Computed values

Crystal  Symmetry  Functional  Result
PbTiSr2O6  R-3, No. 148  SevenNet-0 (machine-learned potential)  average volume per atom 13.7 Å3/atom
Al6CuPtCo  P4mm, No. 99  GGA-PBEsol  E_f -0.34 eV/atom
Be2GeSiSb4  I-4  r2SCANh  calculated smallest valence-to-conduction band gap at the same k-point 1.171 eV
ZnCu2GeS4  Aem2, No. 39  r²SCAN  energy relative to the I-42m ordering 3.590 meV/atom